First-principles data

Crystal; Space group; System; Method; Remark; Result
ordered Mg0.5Cd0.5Te; Pmc21; Te antisite on the Cd site, Δμ at the growth limit of lowest defect ΔHf; r2SCAN+rVV10 with HSE06 band edges; -; "defect formation energy ΔHD,q (q = +2, EF = EV) 0.69 eV; defect formation energy ΔHD,q (q = +1, EF = EV) 0.98 eV; defect formation energy ΔHD,q (q = 0, EF = EV) 1.58 eV; defect formation energy ΔHD,q (q = -1, EF = EV) 3.27 eV; defect formation energy ΔHD,q (q = -2, EF = EV) 4.75 eV"
ordered MgTe0.25Se0.5S0.25; P-4m2; S monovacancy, Δμ at the growth limit of lowest defect ΔHf; r2SCAN+rVV10 with HSE06 band edges; -; "defect formation energy ΔHD,q (q = +2, EF = EV) -0.88 eV; defect formation energy ΔHD,q (q = +1, EF = EV) 0.23 eV; defect formation energy ΔHD,q (q = 0, EF = EV) 1.43 eV; defect formation energy ΔHD,q (q = -1, EF = EV) 4.35 eV; defect formation energy ΔHD,q (q = -2, EF = EV) 7.99 eV"
BiZn2VO6; P-1; Zn on Bi's site, in the growth that favours it most; r2SCAN with HSE06 band edges; -; "defect formation energy ΔHD,q (q = +1, EF = EV) 2.10 eV; defect formation energy ΔHD,q (q = 0, EF = EV) 2.19 eV; defect formation energy ΔHD,q (q = -1, EF = EV) 3.43 eV"
rhombohedral lanthanum gallium oxide; -; Ga monovacancy, Δμ at the growth limit of lowest defect ΔHf; r2SCAN with HSE06 band edges; further charges may be stable; "defect formation energy ΔHD,q (q = +2, EF = EV) 3.16 eV; defect formation energy ΔHD,q (q = +1, EF = EV) 3.85 eV; defect formation energy ΔHD,q (q = 0, EF = EV) 5.20 eV; defect formation energy ΔHD,q (q = -1, EF = EV) 6.46 eV; defect formation energy ΔHD,q (q = -2, EF = EV) 7.59 eV; defect formation energy ΔHD,q (q = -3, EF = EV) 9.04 eV"